Calculated properties

Crystal & Symmetry & Theory & Density of states within about 0.2 eV of the Fermi level [states/eV per atom] \\
\hline
AlTaN & #129 & optB88-vdW & 0.384 \\